DFT results

[HSE] L12 AuCu₃ [Pm3̄m, No. 221], aluminum substitutional on copper, 1 out of 24 (remark: doubtful): DOS near EF (about ±0.4 eV) = 0.240 states/eV per atom